{"compound": "Ni4AlAs3", "space_group": "P-6m2", "method": "r2SCAN meta-GGA", "remark": "metallic, and in good metals electrons carry most of the heat", "Pugh's ductility index (B/G)": 2.91, "longitudinal sound velocity [km/s]": 5.47, "transverse sound velocity [km/s]": 2.65, "Debye-averaged speed of sound [km/s]": 2.98, "T_Debye [K]": 369, "lower limit of lattice thermal conductivity [W/mK]": 1.0}
{"compound": "C3H4BN2Cl3", "space_group": "P-1", "method": "r²SCAN+rVV10", "Pugh's ductility index (B/G)": 1.92, "longitudinal sound velocity [km/s]": 3.64, "transverse sound velocity [km/s]": 2.02, "Debye-averaged speed of sound [km/s]": 2.25, "T_Debye [K]": 284, "lower limit of lattice thermal conductivity [W/mK]": 0.77}
{"compound": "Sc2C", "space_group": "Fd-3m", "method": "r2SCAN meta-GGA", "Pugh's ductility index (B/G)": 1.58, "longitudinal sound velocity [km/s]": 7.17, "transverse sound velocity [km/s]": 4.21, "Debye-averaged speed of sound [km/s]": 4.66, "T_Debye [K]": 533, "lower limit of lattice thermal conductivity [W/mK]": 1.3}
{"compound": "NdCo2B2", "space_group": "I4/mmm", "method": "r2SCAN meta-GGA", "remark": "metallic, and in good metals electrons carry most of the heat", "Pugh's ductility index (B/G)": 1.52, "longitudinal sound velocity [km/s]": 6.16, "transverse sound velocity [km/s]": 3.64, "Debye-averaged speed of sound [km/s]": 4.03, "T_Debye [K]": 516, "lower limit of lattice thermal conductivity [W/mK]": 1.4}
{"compound": "Ca2Mo3As3", "space_group": "P-6m2", "method": "r2SCAN meta-GGA", "remark": "metallic, and in good metals electrons carry most of the heat", "Pugh's ductility index (B/G)": 2.22, "longitudinal sound velocity [km/s]": 4.64, "transverse sound velocity [km/s]": 2.46, "Debye-averaged speed of sound [km/s]": 2.75, "T_Debye [K]": 297, "lower limit of lattice thermal conductivity [W/mK]": 0.70}
{"compound": "Ti8Bi2Te", "space_group": "C2/m", "method": "r2SCAN meta-GGA", "remark": "metallic, and in good metals electrons carry most of the heat", "Pugh's ductility index (B/G)": 2.02, "longitudinal sound velocity [km/s]": 4.75, "transverse sound velocity [km/s]": 2.60, "Debye-averaged speed of sound [km/s]": 2.89, "T_Debye [K]": 324, "lower limit of lattice thermal conductivity [W/mK]": 0.78}
{"compound": "Mg3PdAg2", "space_group": "P-3m1", "method": "r2SCAN meta-GGA", "remark": "metallic, and in good metals electrons carry most of the heat", "Pugh's ductility index (B/G)": 2.48, "longitudinal sound velocity [km/s]": 4.41, "transverse sound velocity [km/s]": 2.26, "Debye-averaged speed of sound [km/s]": 2.53, "T_Debye [K]": 291, "lower limit of lattice thermal conductivity [W/mK]": 0.74}
{"compound": "RhPd2Zn3", "space_group": "P4/mmm", "method": "r2SCAN meta-GGA", "remark": "metallic, and in good metals electrons carry most of the heat", "Pugh's ductility index (B/G)": 2.88, "longitudinal sound velocity [km/s]": 4.93, "transverse sound velocity [km/s]": 2.40, "Debye-averaged speed of sound [km/s]": 2.70, "T_Debye [K]": 336, "lower limit of lattice thermal conductivity [W/mK]": 0.95}